Compound & Space group & System & Theory & Result \\
\hline
L21 TiRu2Al & - & (110) face, 8.5-Å-thick slab & PBEsol & surface energy per unit area 2.6 J m⁻² \\
tetragonal strontium hafnium oxide & I4/mcm & (100) face, 8.6-Å-thick slab & PBEsol & surface energy per unit area 1.3 J m⁻² \\
NiAl & R-3m & - & PBEsol & D(E) averaged from about 0.4 eV below to about 0.4 eV above EF 0.425 states/eV per atom; directionally averaged bare plasma frequency 7.276 eV; bare in-plane plasma frequency ωp,ab 7.246 eV; ωp ∥ c 7.337 eV; ρ0λ averaged over transport directions 7.220 10⁻¹⁶ Ω m²; resistivity–mean free path product in the basal plane 7.278 10⁻¹⁶ Ω m² \\
TaAsBr & R3m & sheet, 2 layers & r2SCAN & D(E) averaged from about 0.2 eV below to about 0.2 eV above EF 0.969 states/eV per atom \\